Calculated properties

1. pristine W(110), reaction [S]* + Hf(OiPr)4 → OiPr* + [S]Hf(OiPr)3* (Hf(OiPr)4 = tetraisopropoxohafnium) at a full inhibitor layer of butanethiol (bound by BuSH → C4H9* + S* + ½ H2; 2.7 per nm²), 1.48 nm² periodic slab model: r²SCAN+rVV10 (remark: an unconfirmed saddle) Bader charge of the reacting W atom at the transition state 0.16 e, Bader charge of the reacting S atom at the transition state -0.90 e, Bader charge of the reacting Hf atom at the transition state 2.63 e, Bader charge of the reacting O atom at the transition state -1.23 e